Calculated properties

[PBEsol+DMFT at 600 K with a fixed double counting] Fe8Co2Al9Si (P4/m), double counting: fixed, bands: pbesol, kelvin: 600: magnetic-ion contribution to the states at the poorer edge of the DMFT gap (0 if there is no gap or a wide band sets it) = 0.00 %
[r2SCAN meta-GGA] Ba3Sn3Bi4 (C2/m): mean atomic volume = 38 Å3/atom
[r2SCAN+rVV10] MgInGaSe4 (I-4, no. 82): E_f = -0.9 eV per atom
[r2SCAN meta-GGA] Zn2InAsN4 (Pc, no. 7): calculated density = 6.31 g cm⁻³, formation energy ΔE_cp relative to the most competing phases = 9 meV per atom, cohesive energy (E_coh) = 3.54 eV per atom